First-principles data

When PbGeSi6C6Sn2 (space group Pm) is calculated with PBE (remark: doubtful: the cell and its end members may not have kept one structure), the GeSi₃C₃Sn–PbSi₃C₃Sn mixing energy (Pm endmembers as reference) is 6.076 meV/atom.